First-principles data

[r2SCAN meta-GGA] Cs2RbScF6, (110) film, about 13 Å thick (on the ordered crystal's own axes), with H for the outermost F: IP = 4.75 eV
[r2SCAN meta-GGA] Pt4AgZn5 (110) surface (P4/mmm), film thickness 8.0 Å: average nearest-neighbour interatomic distance = 2.626 Å, geometric slab thickness excluding atomic radii = 6.263 Å, minimum interatomic distance = 2.566 Å